Calculated properties

With ωB97X-D3(BJ), we obtain for the transition state of the gas-phase oxidative addition MoCp(CO)(NO) + SiH2Cl2 → Mo(SiH2Cl)CpCl(CO)(NO) (singlet reaction channel) a Si-Cl distance (breaking bond) of 2.18 Å, a Si-Cl Mayer bond order (breaking bond) of 0.81, a Mo-Si distance (forming bond) of 2.78 Å, a Mo-Si Mayer bond order (forming bond) of 0.34, a Mo-Cl distance (forming bond) of 2.50 Å and a Mo-Cl Mayer bond order (forming bond) of 0.52.
With ωB97X-D3(BJ), we obtain for the prereaction complex for gas-phase formation of SiH2ClN(CH3)2 and HCl from SiH2Cl2 and HN(CH3)2 by protonolysis (total electron spin 0) a Si-Cl distance (bond that the reaction breaks) of 2.08 Å, a Si-Cl Mayer bond order (bond that the reaction breaks) of 1.06, a H-N distance (bond that the reaction breaks) of 1.02 Å, a H-N Mayer bond order (bond that the reaction breaks) of 0.95, a Si-N distance (bond that the reaction forms) of 2.20 Å and a Si-N Mayer bond order (bond that the reaction forms) of 0.41.
Calculations on the transition structure for formation of MoHCl3 and SiH3SiH2Cl via gas-phase ligand exchange of MoCl4 with Si2H6 (triplet PES) with ωB97X-D3(BJ) yield a Si-Cl distance (forming bond) of 2.50 Å and a Si-Cl Mayer bond order (forming bond) of 0.45.
With ωB97X-D3(BJ), we obtain for the transition structure for formation of WHCl4 and SiHCl3 via gas-phase ligand exchange of WCl5 with SiH2Cl2 (doublet PES) a Si-Cl distance (forming bond) of 2.25 Å and a Si-Cl Mayer bond order (forming bond) of 0.76.
With ωB97X-D3(BJ), we obtain for the transition structure for formation of WOCl3I and SiH2ClI via gas-phase ligand exchange of WOCl4 with SiH2I2 (singlet reaction channel) a Si-Cl distance (forming bond) of 2.29 Å and a Si-Cl Mayer bond order (forming bond) of 0.73.
Calculations on the gas-phase reaction SiCl3(CH2CH2CH3) + cyclo[NHSiH2NHSiH2] → SiCl2(CH2CH2CH3)(NHSiH2NHSiH2Cl) (second reactant: a molecular model of a silazane ring of two Si; surface modeled: silicon nitride) with ωB97X-D3(BJ) yield a Si-Cl distance (reacting bond in the first reactant) of 2.04 Å, a Si-Cl Mayer bond order (reacting bond in the first reactant) of 1.20 and a Hirshfeld charge on the Si in the first reactant of 0.36 e.
With ωB97X-D3(BJ), we obtain for the transition state of the gas-phase reaction HCl + cyclo[OSiH2OSiH2OSiH2] → HOSiH2OSiH2OSiH2Cl (singlet path; second reactant: a molecular model of a siloxane ring of three Si; surface modeled: silica) a Si-Cl distance (forming bond) of 2.49 Å and a Si-Cl Mayer bond order (forming bond) of 0.58.
Calculations on gaseous SiClBr2 (name: dibromochlorosilyl radical) with ωB97X-D3(BJ) yield a Si-Cl distance of 2.040 Å, a Si-Br distance (center to ligand) of 2.201 Å, a Br-Si-Br angle of 110 degrees and a Br-Si-Cl angle of 109 degrees.
With ωB97X-D3(BJ), we obtain for the product complex of the gas-phase ligand exchange RhCl(PF3)2 + Si2H6 → RhH(PF3)2 + SiH3SiH2Cl (singlet) a Si-Cl distance (bond that the reaction forms) of 2.06 Å and a Si-Cl Mayer bond order (bond that the reaction forms) of 1.12.
With PBE0-D3(BJ), we obtain for gaseous SiCl2(NCMe) (NCMe: acetonitrile) a Si-Cl distance (centre to ligand) of 2.131 Å, a Si-N distance (centre to ligand) of 1.999 Å, an intrinsic atomic orbital charge on the central Si of 0.52 e and a Bader charge on the central Si of 1.57 e.
Calculations on the transition structure for formation of WH(O)2Cl and SiH3SiH2Cl via gas-phase ligand exchange of WO2Cl2 with Si2H6 (singlet reaction channel) with ωB97X-D3(BJ) yield a Si-Cl distance (forming bond) of 2.40 Å and a Si-Cl Mayer bond order (forming bond) of 0.58.
Calculations on the gas-phase WCl5···SiH2I2 adduct formed prior to ligand exchange to WCl4I and SiH2ClI (doublet spin state) with ωB97X-D3(BJ) yield a Si-Cl distance (bond that the reaction forms) of 3.25 Å and a Si-Cl Mayer bond order (bond that the reaction forms) of 0.07.
With ωB97X-D3(BJ), we obtain for gaseous SiClBr⁺ (doublet, cation of: bromochlorosilylene) a Si-Cl distance of 1.962 Å, a Si-Br distance of 2.116 Å and a Br-Si-Cl angle of 122 degrees.
With ωB97X-D3(BJ), we obtain for the gas-phase reaction SiCl3(CH2CH2CH3) + Si(OH)(OSiH3)3 → Si(OSiH3)3(OSiCl2(CH2CH2CH3)) + HCl (second reactant: a molecular model of a lone silanol; surface modeled: silica) a Si-Cl distance (reacting bond in the first reactant) of 2.04 Å, a Si-Cl Mayer bond order (reacting bond in the first reactant) of 1.20, a Hirshfeld charge on the Si in the first reactant of 0.36 e, a H-O distance (reacting bond in the second reactant) of 0.96 Å and a H-O Mayer bond order (reacting bond in the second reactant) of 0.93.
Calculations on the activated complex in the gas-phase reaction between TiCl4 and cyclic CH2SiH2CH2SiH2 yielding Ti(CH2SiH2CH2SiH2Cl)Cl3 (singlet path; second reactant: a molecular model of a carbosilane ring of two Si; surface modeled: a low-k organosilicate) with ωB97X-D3(BJ) (remark: another of the model's groups binds in the highest saddle, which may lie too low) yield a Si-Cl distance (forming bond) of 2.41 Å and a Si-Cl Mayer bond order (forming bond) of 0.54.
Calculations on the transition structure for formation of HfCl3I and SiH2ClI via gas-phase ligand exchange of HfCl4 with SiH2I2 (singlet reaction channel) with ωB97X-D3(BJ) yield a Si-Cl distance (forming bond) of 2.31 Å and a Si-Cl Mayer bond order (forming bond) of 0.68.